bare (110) face of tungsten, reaction Mo(cht)(CO)3 → C10H7MoO3* + H* (by C-H scission; Mo(cht)(CO)3 = tricarbonyl(cycloheptatriene)molybdenum) at a full inhibitor layer of (dimethylamino)trimethylsilane (bound by SiMe3(NMe2) → SiC5H14N* + ½ H2; 2.0 per nm²), 1.48 nm² supercell / rev-vdW-DF2//r²SCAN+rVV10 (remark: not checked against measurements; the inhibitors move aside, over an unknown barrier) / transition-state level, with the zero of energy at the separated reactants 1.06 eV / activation energy Ea referenced to the adsorbed state 1.60 eV / shift of the transition-state energy by the inhibitor, inhibited less uninhibited surface, each at its best site 6.31 eV / energy of the adsorbed products relative to the separated reactants 0.09 eV
methylated a-SiO2 representing SiOCH, with surface densities of 2.8 nm⁻² for Si-CH3 and 1.4 nm⁻² for OH, reaction O-H* + Ru(EtCp)2 → O-Ru(EtCp)* + EtCpH (Ru(EtCp)2 = bis(ethylcyclopentadienyl)ruthenium) at a full inhibitor layer of tris(dimethylamino)(methyl)silane (bound by SiMe(NMe2)3 + H* → SiC5H15N2* + C2H7N; 0.7 per nm²), 1.45 nm² supercell / HSE06-D3(BJ)//r²SCAN+rVV10 (remark: not checked against measurements; one patch of a glass that a learned potential made; the slab may have a lower form) / transition-state level, with the zero of energy at the separated reactants 1.86 eV / activation energy Ea referenced to the adsorbed state 2.65 eV / shift of the transition-state energy by the inhibitor, inhibited less uninhibited surface, each at its best site 0.62 eV / energy of the adsorbed products relative to the separated reactants 1.17 eV / net reaction energy with reactants and products at infinite separation 2.47 eV
bare Ru(0001), reaction [C4H7O]* + Hf(NEtMe)4 → NEtMe* + [C4H7O]Hf(NEtMe)3* (Hf(NEtMe)4 = tetrakis(ethylmethylamido)hafnium) at a full inhibitor layer of butanal (bound by butanal → C4H7O* + ½ H2; 3.8 per nm²), less one molecule per cell,, 1.57 nm² cell / rev-vdW-DF2//r²SCAN+rVV10 (remark: not checked against measurements) / transition-state level, with the zero of energy at the separated reactants 0.28 eV / activation energy Ea referenced to the adsorbed state 1.25 eV / energy of the adsorbed products relative to the separated reactants -1.04 eV
amorphous Al2O3 surface bearing 7.2 OH groups per nm², reaction CoCp(CO)2 → Co(CO)2* + C5H5* (CoCp(CO)2 = dicarbonyl(cyclopentadienyl)cobalt), 1.11 nm² supercell / ωB97M-V//r²SCAN+rVV10 (remark: r2SCAN+rVV10 missed its lab check on barriers; a higher saddle may lie on the way; one patch of a glass that a learned potential made; other bonds change too; the saddle covers only part of the step; the slab has a lower form) / transition-state level, with the zero of energy at the separated reactants 1.18 eV
amorphous Si3N4 surface with 4.3 NH2 nm⁻² and 4.3 NH nm⁻², reaction [C2H3O2]* + Hf(NEtMe)4 → NEtMe* + [C2H3O2]Hf(NEtMe)3 (Hf(NEtMe)4 = tetrakis(ethylmethylamido)hafnium) at a full inhibitor layer of acetic acid (bound by AcOH + NH2* → C2H3O2* + NH3; 4.3 per nm²), less one molecule per cell,, 1.16 nm² supercell / HSE06-D3(BJ)//r²SCAN+rVV10 (remark: not checked against measurements; from a constrained structure, not a true saddle; its edge-sharing tetrahedra may be unusually reactive; one patch of a glass that a learned potential made; the slab has a lower form) / transition-state level, with the zero of energy at the separated reactants 1.10 eV
amorphous HfO2 surface bearing 6.7 OH groups per nm², reaction O-[C3H9Si]* + Hf(NEtMe)4 → O-Hf(NEtMe)3* + [C3H9Si]NEtMe (Hf(NEtMe)4 = tetrakis(ethylmethylamido)hafnium) at a full inhibitor layer of (dimethylamino)trimethylsilane (bound by SiMe3(NMe2) + H* → SiC3H9* + C2H7N; 2.5 per nm²), 1.19 nm² supercell / HSE06-D3(BJ)//r²SCAN+rVV10 (remark: not checked against measurements; one patch of a glass that a learned potential made) / transition-state level, with the zero of energy at the separated reactants 2.20 eV / activation energy Ea referenced to the adsorbed state 3.28 eV / energy of the adsorbed products relative to the separated reactants 0.18 eV / net reaction energy with reactants and products at infinite separation -0.64 eV